Simulation summary

[PBE0-D3(BJ)/SMD//B3LYP-D4] attack by H2O2, with retention of its O–O bond, that ruptures the Si–O bond of a SiF3-OSiH3 cluster representing SiO2 in aqueous medium, extra explicit waters: 3, etchant: 1 M, mechanism: associative (remark: this method missed its lab check): Gibbs energy of the reactant complex relative to the separated reactants (25 °C) = 33.4 kJ/mol, Gibbs energy of the first transition state relative to the separated reactants (Si-O forms, 25 °C) = 39.7 kJ/mol, Gibbs energy of the first intermediate relative to the separated reactants (adduct, 25 °C) = 18.7 kJ/mol, Gibbs energy of the second transition state relative to the separated reactants (H transfer, 25 °C) = 29.7 kJ/mol, Gibbs energy of the second intermediate relative to the separated reactants (adduct, 25 °C) = 20.0 kJ/mol, Gibbs energy of the third transition state relative to the separated reactants (Si-O forms and H transfer, 25 °C) = 62.0 kJ/mol
[r2SCAN] amorphous In-Zn oxide (In:Zn = 2:1), In atom (bonded to 6 O at 2.08 to 2.35 Å), defect-free, quenched sample 6 (remark: such values missed their lab check, which had only other elements; a learned potential made the glass): quadrupole coupling C_Q of ¹¹⁵In = -209 MHz, field-gradient asymmetry η = 0.85
[harmonic transition-state theory on RPBE//rev-vdW-DF2] decomposition of MoBr4* to MoBr3* + Br* over silicon-terminated tetragonal MoSi2(112) with preadsorbed chlorine (8.1 atoms/nm²), in-plane cell area 1.24 nm² (remark: the surface itself rearranges; the layer has a lower arrangement that the search missed; the saddle has no imaginary mode on a rigid slab; the layer rearranges into a higher form than its reference, and a lower one may exist; may include a further rebuilding of the surface; may be too fast, as any rise to the separated fragments isn't counted; the reactant is unbound in this method, so this means little): log10 of the forward rate constant in s⁻¹ (200 °C) = -21.6, log10 of the forward rate constant in s⁻¹ (300 °C) = -16.1, log10 of the forward rate constant in s⁻¹ (400 °C) = -12.2
[LDA] WSSe bilayer sliding from AbA BcB to AbA CaC stacking, lower layer S-W-Se and upper layer Se-W-S from the bottom, at 1 GPa vertical pressure, sites listed from the bottom up, capitals for anions (remark: not checked against measurements): energy of a shear domain wall (Frenkel-Kontorova model) = 1.221 eV/nm, energy of a tensile domain wall (Frenkel-Kontorova model) = 1.916 eV/nm, width of a tensile domain wall (Frenkel-Kontorova model) = 5.41 nm
[r2SCAN molecular dynamics] hydroxylated monoclinic HfO2(-111) with 2.3 singly coordinated and 2.3 bridging OH per nm², after OH-for-Cl exchange at 3.1 per nm², one impact of a neutral 25 eV Ar atom, at normal incidence, lateral offsets 0.33 Å from Hf (1.4 Å down from the top) and 1.66 Å from O (0.9 Å down from the top), surface at 0 K, at F_max on the projectile (remark: one trajectory, not a mean): force on the projectile = 73.1 eV/Å, distance from the projectile to the nearest Hf atom = 1.58 Å, depth of the projectile (below the host's highest atom, negative above it) = -0.12 Å, kinetic energy of the projectile = 1.62 eV
[HSE06 on r2SCAN geometries] amorphous Ga-Zn oxide (Ga:Zn = 1:1), Zn atom (bonded to 5 O and 1 H; to 4 O without the defect; 1.80 Å from the defect) at interstitial H (charge -1; as H on metal; nearest metals Zn at 1.6 Å, Zn at 1.8 Å, Ga at 3.1 Å, Ga at 3.2 Å and Zn at 3.3 Å) (remark: such values missed their lab check; a learned potential made the glass; usually not the lowest form at this charge): quadrupole coupling C_Q of ⁶⁷Zn = -19.0 MHz
[HSE06 on r2SCAN geometries] amorphous In-Zn mixed oxide with a molar In-to-Zn ratio of 1:1, In atom (bonded to 4 O at 2.06 to 2.11 Å), sample 6, generated by quenching, no defect introduced (remark: such values missed their lab check, which had only other elements; a learned potential made the glass): quadrupole coupling C_Q of ¹¹⁵In = 372 MHz
[r2SCAN ΔSCF] amorphous 2:3:1 indium-gallium-zinc oxide, Ga atom (neighbours O at 1.81, 1.83 and 1.88 Å; H at 1.56 Å; nearest metal Ga at 2.78 Å; 1.56 Å from the defect) at interstitial H (charge -1; as H on metal; nearest metals Ga at 1.6 Å, Ga at 2.3 Å, Ga at 2.5 Å, Ga at 2.7 Å and Ga at 3.0 Å) (remark: not checked against measurements; a learned potential made the glass; usually not the lowest form at this charge; without the cell's charged background, about 0.2 eV higher per unit of positive charge): core-level Ga 2p binding-energy shift (relative to its element's mean in the defect-free film) = -0.45 eV